Compound  Symmetry  Case  Functional  Remark  Result
tetragonal Li₂Be₂PAs  P4mm, no. 99  -  AK13  -  effective mass of electrons 0.37 m₀
In  P63/mmc  started as P63/mmc  sX-LDA  doubtful: the k-mesh, or the interpolation on it, may be too coarse  density of states N(E) averaged over approximately EF ± 0.2 eV 0.417 states/eV per atom